Calculated properties

| Formula | Symmetry | System | Functional | Remark | Result |
|---|---|---|---|---|---|
| reaction SiHCl3* → SiCl3* + H* on Si-terminated PtSi(011) (axes b < a < c) precovered with 3.8 PF3 per nm² | - | 1.58 nm² of surface per periodic cell | harmonic transition-state theory on RPBE//rev-vdW-DF2 | the layer has a lower arrangement that the search missed; may be too fast, as any rise to the separated fragments isn't counted | log10 of the reaction probability per collision from the gas (300 °C, if the layer doesn't block it) -15.3 |
| gaseous Rh(NH2)(chd) | - | name: amido(1,3-cyclohexadiene)rhodium | G0W0@ωB97X-D3(BJ)//ωB97X-D3(BJ) | not checked against measurements | binding energy of occupied level 7 (counted from the highest, with levels of like energy grouped) 11.1 eV; binding energy of occupied level 8 (counted from the highest, with levels of like energy grouped) 11.9 eV; binding energy of occupied level 9 (counted from the highest, with levels of like energy grouped) 12.2 eV; binding energy of occupied level 10 (counted from the highest, with levels of like energy grouped) 12.9 eV; binding energy of occupied level 11 (counted from the highest, with levels of like energy grouped) 13.0 eV; binding energy of occupied level 12 (counted from the highest, with levels of like energy grouped) 14.1 eV |
| gaseous PhNMe2 | - | name: N,N-dimethylaniline | binary-encounter-Bethe (BEB) theory on G0W0 levels//ωB97X-D3(BJ) | not checked against measurements | electron-impact ionization rate coefficient (Maxwellian electrons, kT = 2 eV) 1.1e-15 m³/s; electron-impact ionization rate coefficient (Maxwellian electrons, kT = 3 eV) 6.5e-15 m³/s; electron-impact ionization rate coefficient (Maxwellian electrons, kT = 5 eV) 3.5e-14 m³/s; electron-impact ionization rate coefficient (Maxwellian electrons, kT = 10 eV) 1.7e-13 m³/s |
| OH-terminated α-cristobalite SiO2(101) with 4.9 single Si-OH groups per nm² | - | band of the Si-O stretch of O bonded to Hf and Si (mixed with the Hf-O stretch of O bonded to Hf and Si; one mode per cell) at the reacting site after the step O-SiMe3* + HfCl4 → O-HfCl3* + SiMe3Cl (earlier: SiMe3(NMe2) binds at O-H and loses NMe2 as HNMe2), cell covering 1.6 square nanometres | rev-vdW-DF2 | such values missed their lab check in r2SCAN+rVV10; the product may have lower forms | harmonic wavenumber 999 cm-1 |
| Ti5Si3 | No. 193 | Ir dopant on a Si site (IrSi) | optB86b-vdW on r2SCAN geometries | not checked against measurements | solution energy (against bulk Ir and bulk Si) 0.79 eV |
| hafnon (HfSiO4) | - | Ti-Al pair (TiHf–AlSi), lowest formation energy configuration for each q | HSE06 | the supercell may bias an open shell's anisotropy; not checked against measurements | lowest principal value of the elastic dipole (positive if it expands the crystal) (charge 0) -7.1 eV; middle principal value of the elastic dipole (positive if it expands the crystal) (charge 0) -1.1 eV; highest principal value of the elastic dipole (positive if it expands the crystal) (charge 0) 4.3 eV |
| m-ZrO2 | - | Ta-La pair (TaZr–LaZr), charge -1, spin 1/2, about C1 symmetry, nucleus: Zr with 7 O at 2.05 to 2.27 Å, 3.41 Å from the atom with the most spin | PBEsol on HSE06 geometries | not checked against measurements | quadrupole coupling eQVzz/h of ⁹¹Zr -22.5 MHz |
| cubic BAs | No. 216 | H-Be pair (H_i–Be_B), lowest formation energy configuration for each q | DD-r2SCAN | the pair may not be bound; not checked against measurements | lowest principal value of the elastic dipole (positive if it expands the crystal) (charge -2, Fermi level at the valence band top) 7.8 eV; middle principal value of the elastic dipole (positive if it expands the crystal) (charge -2, Fermi level at the valence band top) 9.1 eV; highest principal value of the elastic dipole (positive if it expands the crystal) (charge -2, Fermi level at the valence band top) 16.1 eV |
| amorphous 2:1:2 indium-gallium-zinc oxide | - | In atom (bonded to 6 O; 2.65 Å from the defect) at interstitial H (charge +1; as a hydroxyl; nearest metals Zn at 2.5 Å, Zn at 2.5 Å, Ga at 2.5 Å, In at 2.7 Å and In at 3.2 Å) | HSE06 on r2SCAN geometries | such values missed their lab check, which had only other elements; a learned potential made the glass | quadrupole coupling C_Q of ¹¹⁵In -134 MHz |
| MgO | - | As interstitial (As_i), defects of charge -1 at 1 × 10²⁰ cm⁻³, no scattering by free electrons or holes | r2SCAN + T-matrix and Boltzmann transport | this method missed its lab check on dopants that give free carriers; the defect's scattering is probably a little low | reduction of the lattice thermal conductivity at 300 K 47 %; added thermal resistivity at 300 K 17 m K/kW |
| amorphous HfAl2O5 | - | one triplet O2 molecule, at one cell's bottleneck, centred 1.74 Å from the nearest atom of the undisturbed glass, closest contact O to Al 1.92 Å | transition-state theory on r2SCAN+rVV10 | not checked against measurements; a learned potential made the glass; bonds of the glass change; the search can miss sites where the gas takes an electron or reacts; for the intact gas, which may also react with the glass; what the saddle joins is unconfirmed; the gas is partly an ion, which semilocal DFT favours; some of the gas's spin passes to the glass; one of the path's saddles is unconfirmed, so the barrier may be too low; a lower path may be missing; the top is approximate, as no saddle converged; uncertain by an order of magnitude or more; a real film may be far more permeable | log10 of the permeability in mol/(m s Pa) (that cell's, dilute gas, 25 °C) -88.5; log10 of the permeability in mol/(m s Pa) (that cell's, dilute gas, 200 °C) -61.7; log10 of the permeability in mol/(m s Pa) (that cell's, dilute gas, 400 °C) -48.1 |
| O diffusion along the coincidence interface of Ru(0001) with N-terminated WC-type TaN(0001) | - | matched at 16:13 surface cells, rotated by 13.9°, TaN strained by 2.2% and 2.2% | r²SCAN | this method missed its lab check; an idealized interface | migration barrier of the interstitial O (along [2-1-10]) 1.28 eV; migration barrier of the interstitial O (along [01-10]) 1.28 eV |
| atomic N adsorbed on Si-terminated tetragonal WSi2(112) precovered with 14.5 Si per nm² | - | 1.24 nm² cell | rev-vdW-DF2 | the search may have missed a lower arrangement of the layer | shortest bond from adsorbate N to surface Si 1.75 Å |
| an N vacancy with added 2 H near the interface of Al2O3 on Al0.25Ga0.75N(0001) | - | 1.5 Å into the Al0.25Ga0.75N from interface 1, the Ga face, (0001), of Al0.25Ga0.75N against Al2O3 | HISS | one site in one model; a metastable level in HSE06; its depth differs with its charge; the same calculation in HSE06 missed its lab check | transition level above valence band of Al0.25Ga0.75N (+3/+2) 3.16 eV; transition level above valence band of Al0.25Ga0.75N (+2/+1) 2.07 eV |
| amorphous 1:4:1 indium-gallium-zinc oxide | - | O atom (bonded to 1 In, 1 Ga and 1 Zn; 2.78 Å from the defect) at an O vacancy holding one H (charge -1; as H on metal; the missing O was bonded to 1 In and 2 Ga; nearest metals In at 1.8 Å, Ga at 1.8 Å, Ga at 2.4 Å, Ga at 3.2 Å and Ga at 3.3 Å) | HSE06 on r2SCAN geometries | such values missed their lab check; a learned potential made the glass; metals trap two of the electrons, and in HSE06 such forms are almost never as stable as charge +1 | quadrupole coupling C_Q of ¹⁷O 5.85 MHz |
| short-circuited W(110)/Pca2_1-Hf0.5Zr0.5O2(001)/W(110) heterostructure | - | 8 cation planes thick, ordered alloy, bcc W strained to fit the film, single domain, polarization counted from cubic fluorite, with Ge in place of all the outermost cations at its top interface, polarized toward the top interface | r2SCAN+rVV10 | not checked against measurements; an interface reacted | out-of-plane polarization in the film's middle as a share of the bulk's 96 % |
| amorphous 2:3:1 indium-gallium-zinc oxide | - | O atom (bonded to 2 In and 1 Ga; 2.55 Å from the defect) at an O vacancy (charge +2; the missing O was bonded to 2 In, 1 Ga and 1 Zn; nearest metals In at 2.3 Å, Zn at 2.3 Å, In at 2.9 Å, Ga at 2.9 Å and Ga at 3.4 Å) | r²SCAN | not checked against measurements; a learned potential made the glass; without the cell's charged background, about 0.2 eV higher per unit of positive charge; with the core hole its sign may differ | initial-state O 1s binding-energy shift (relative to its element's mean in the defect-free film) 0.15 eV; initial-state O 1s binding-energy shift (relative to the same atom without the defect) 0.26 eV |
| InSb (F-43m) with S on 1.56% of the Sb sites (2.3×10²⁰ cm⁻³) | - | periodic array of neutral dopants, at the undoped r2SCAN+rVV10 lattice, no spin-orbit coupling | TASK on r2SCAN geometries | the same calculation in HSE06 missed its lab check | theoretical change in the band gap (undoped host with as many electrons in jellium) -0.005 eV |
| TiN | Fm-3m | cleavage through a sheet of Ir on Ti sites in the (100) plane, 2.79 Ir per nm² or 1 per 4 primitive cells of the plane, neutral cell, cut between atomic planes 2.12 Å apart, with Ti and N outermost on both sides | r²SCAN | not checked against measurements; may depend on the slab's thickness | change in the relaxed work of separation per Ir atom (its segregation energy from the crystal to the new surface, negative if it embrittles) -1.28 eV; relative change in the relaxed work of separation (from the pure crystal's) -19.4 %; relaxed work of separation (both faces together) 2.38 J/m² |
| hexagonal BN | - | O-B pair (ON–BN), at the measured lattice, charge -1, atom: N with 3 B at 1.42 to 1.53 Å, 2.8 Å from the defect | HSE06 ΔSCF on r2SCAN geometries | such values missed their lab check | core-level N 1s binding-energy shift (relative to the perfect crystal) -1.86 eV |
| 4H-SiC | - | Ti-Sc pair (TiSi–ScSi), 4H polytype, charge -1, on the Si site with 4 C at 1.88 to 1.89 Å, atom: Sc with 4 C at 2.10 to 2.14 Å, part of the defect | PBEsol ΔSCF on r2SCAN geometries | such values missed their lab check, which had only other elements | core-level Sc 2p binding-energy shift (relative to Sc on Si's site at charge -1) 0.06 eV |
| cyclo[C(CH3)(SiH)CHCHCHCH](ads) → MeCp(ads) + SiH(ads) on ZrSi2(021) with Si termination (c < a < b setting) | - | - | harmonic transition-state theory on optB88-vdW//rev-vdW-DF2 | the same calculation in rev-vdW-DF2 missed its lab check on barriers | log10 of the forward rate constant in s⁻¹ (200 °C) 11.3; log10 of the forward rate constant in s⁻¹ (300 °C) 11.8; log10 of the forward rate constant in s⁻¹ (400 °C) 12.2; log10 of the backward rate constant in s⁻¹ (300 °C, per site at unit coverages) 4.2 |
| amorphous Ga-Zn mixed oxide with a molar Ga-to-Zn ratio of 1:5 | - | Zn atom (bonded to 4 O; 4.00 Å from the defect) at an O vacancy holding two H (charge 0; as two H on metals; the missing O was bonded to 1 Ga and 3 Zn; nearest metals Zn at 1.6 Å, Ga at 2.0 Å, Zn at 2.2 Å, Zn at 2.3 Å and Ga at 3.3 Å) | HSE06 on r2SCAN geometries | such values missed their lab check; a learned potential made the glass | quadrupole coupling C_Q of ⁶⁷Zn -22.9 MHz |
| MoF6 adsorbed on the clean β-Si3N4(0001) surface | - | molecularly adsorbed at 0.67 per nm² | r2SCAN+rVV10 | partly dissociated, with a bond stretched by over 18%; the gap nearly closes, so it's sensitive to the cell and method; the surface is metastable, as it has a lower form; at best metastable, as a reacted form is lower in r2SCAN+rVV10 | shortest bond from adsorbate F to surface Si 1.64 Å; largest change in Mo-F bond length on adsorption 0.362 Å |
| adsorbate-free Ta(110) | - | etch step CH3F(g) → CH3 (on 3 Ta) + F (on 3 Ta) (CH3F breaking its C-F bond), simulation cell with a 1.23 nm² cross-section parallel to the surface | transition-state theory on RPBE//r2SCAN+rVV10 | not checked against measurements | log10 of the rate of crossing the barrier in s⁻¹ (from the gas at 1 Torr, per free site, 25 °C) -8.4; log10 of the rate of crossing the barrier in s⁻¹ (from the gas at 1 Torr, per free site, 250 °C) -3.3; log10 of the rate of crossing the barrier in s⁻¹ (from the gas at 1 Torr, per free site, 600 °C) -0.4 |
| 3C-SiC (space group F-43m) with 1.56% of the Si atoms replaced by Cd (7.6×10²⁰ cm⁻³) | - | neutral dopants in a periodic supercell, undoped r2SCAN lattice parameters, without SOC | r²SCAN | not checked against measurements; the valence band edge is ill-defined | shift on doping of the lowest level into which the valence band edge splits (majority spin) -0.158 eV; spectral weight of the lowest level into which the valence band edge splits (majority spin) 61 %; shift on doping of the second-lowest level into which the valence band edge splits (majority spin) 0.254 eV; spectral weight of the second-lowest level into which the valence band edge splits (majority spin) 36 % |
| AlAs | - | vacancy-Be pair (VAs–BeAl), lowest formation energy configuration for each q | HSE06 | not checked against measurements | change in formation energy at a hydrostatic volume change of -1.5% (charge 0) -169 meV; change in formation energy at a hydrostatic volume change of +1.5% (charge 0) 147 meV; change in formation energy at +2% biaxial strain in the (001) plane in the most favourable orientation (charge 0) 172 meV; change in formation energy at +1% strain under uniaxial stress along [110] in the most favourable orientation (charge 0) 15 meV |
| the reaction Ru(chd)(CO)3* → Ru(cyclo[CH2CHCHCHCHCH])(CO)3* + H* on Al-terminated RuAl(100) precovered with 1.2 chd per nm² | - | 1.61 nm² cell, chd: 1,3-cyclohexadiene | optB88-vdW//rev-vdW-DF2 | the same calculation in rev-vdW-DF2 missed its lab check on clean surfaces' barriers | activation barrier from the adsorbed reactant 1.19 eV |
| LaCl3 (bulk) | P63/m | etch reaction LaCl3(s) + 2 SMe2(g) → LaCl3(SMe2)2(g) | rev-vdW-DF2//r2SCAN+rVV10 | only r2SCAN+rVV10 has a lab check's verdict | overall reaction energy per atom removed 1.30 eV |
| the reaction AlClI2* → AlI2* + Cl* on Al/Co-terminated CoAl(110) precovered with 6.6 Cl per nm² | - | 0.91 nm² cell | harmonic transition-state theory on rev-vdW-DF2 | this method missed its lab check on clean surfaces' barriers; the program warned about an electronic state; the layer rearranges into a higher form than its reference, and a lower one may exist; any barrier to entering the layer is left out; no saddle was found on the path; may be too fast, as any rise to the separated fragments isn't counted | log10 of the reaction probability per collision from the gas (300 °C, if the layer doesn't block it) -1.9 |
| B migration (inward) at NiAl(100) (Al termination) | - | 1.5 B atoms/nm², from the lowest-energy site within 2.15 Å below the surface to the lowest-energy site at a depth of 2.15–4.3 Å | BEEF-vdW on rescaled rev-vdW-DF2 geometries | not checked against measurements; a host atom moved far off its site; metastable, as a structure with a displaced host atom lies lower; run without spin, though it may be magnetic; a lower route may have been missed | overall barrier (without zero-point energy) 0.88 eV |
| amorphous Ga-Zn mixed oxide with a molar Ga-to-Zn ratio of 5:1 | - | Ga atom (bonded to 4 O; 3.96 Å from the defect) at an O vacancy (charge 0; the missing O was bonded to 2 Ga and 1 Zn; nearest metals Ga at 1.4 Å, Ga at 1.6 Å, Zn at 2.3 Å, Ga at 2.8 Å and Ga at 3.2 Å) | LAK on r2SCAN geometries | such values missed their lab check; a learned potential made the glass | quadrupole coupling C_Q of ⁷¹Ga -23.6 MHz |